First-principles data

compound; system; theory; remark; thermochemical threshold energy at 0 K [eV]
gas-phase dissociative ionization e⁻ + AlMe2(vinyl) → AlMe2⁺ + C2H3 + 2 e⁻; -; CCSD(T)//ωB97X-D3(BJ); not checked against measurements; 10.12
gas-phase reaction e + TiF2(NH3) → NH3⁺ + TiF2 + 2e; -; ωB97M-V//ωB97X-D3(BJ); not checked against measurements; 11.32
dissociative ionization of gas-phase FeO(OH) by electron impact to give Fe(OH)⁺ + O + 2e⁻; -; ωB97M-V//ωB97X-D3(BJ); "not checked against measurements; unsure, as CCSD(T) disagrees; a ground state's spin is unsure"; 11.79
the gas-phase dissociative electron attachment e⁻ + InH2(AsH3) → InH2⁻ + AsH3; -; r²SCAN-D4//ωB97X-D3(BJ); not checked against measurements; -1.01
dissociative ionization of gas-phase MnOCl by electron impact to give MnCl⁺ + O + 2e⁻; -; ωB97M-V//ωB97X-D3(BJ); "not checked against measurements; spin-contaminated"; 11.80
gas-phase ion-pair formation e⁻ + Hf(NMe2)2(OiPr) → Hf(NMe2)(OiPr)⁺ + NMe2⁻ + e⁻; -; ωB97M-V//ωB97X-D3(BJ); not checked against measurements; 9.10
dissociative ionization of gas-phase HfF4 by electron impact to give HfF3⁺ + F + 2e⁻; -; PBE0-D3(BJ)//ωB97X-D3(BJ); not checked against measurements; 14.81
gas-phase dissociative ionization e⁻ + SnMe3I → SnMe3 + I⁺ + 2 e⁻; -; PBE0-D3(BJ)//ωB97X-D3(BJ); not checked against measurements; 13.44
gas-phase dissociative electron attachment e⁻ + dmp → (CH3)2NCH2CH2CH + H⁻; parent molecule: 3-dimethylaminopropyl radical; r²SCAN-D4//ωB97X-D3(BJ); "not checked against measurements; a ground state's spin is unsure"; 3.80
the gas-phase dissociative ionization e⁻ + Si(iBu)Cl2 → Si(iBu)Cl + Cl⁺ + 2 e⁻; -; B2GP-PLYP-D3(BJ)//ωB97X-D3(BJ); not checked against measurements; 16.30
gas-phase reaction e + NbO(OH)2 → OH⁺ + NbO(OH) + 2e; -; B2GP-PLYP-D3(BJ)//ωB97X-D3(BJ); not checked against measurements; 18.31
gas-phase dissociative ionization e⁻ + Ir(acac) → Ir⁺ + acac + 2 e⁻; acac: acetylacetonato; r²SCAN-D4//ωB97X-D3(BJ); "not checked against measurements; includes a large, rough spin-orbit shift; a ground state's spin is unsure"; 12.27
the gas-phase dissociative ionization e⁻ + TaF5(py) → TaF5 + pyridine⁺ + 2 e⁻; py: pyridine; r²SCAN-D4//ωB97X-D3(BJ); not checked against measurements; 10.24
polar dissociation of an isolated SnCl2(NH3) molecule to SnCl2⁻ and NH3⁺ by electron impact; -; PBE0-D3(BJ)//ωB97X-D3(BJ); not checked against measurements; 9.32
gas-phase ion-pair formation e⁻ + MoMe(CO)3 → Mo(CO)3⁺ + CH3⁻ + e⁻; -; CCSD(T)//ωB97X-D3(BJ); not checked against measurements; 9.63
gas-phase dissociative ionization e⁻ + GaMe2(OEt) → GaMe2⁺ + OEt + 2 e⁻; -; ωB97M-V//ωB97X-D3(BJ); "not checked against measurements; a structure keeps a stray imaginary mode"; 9.89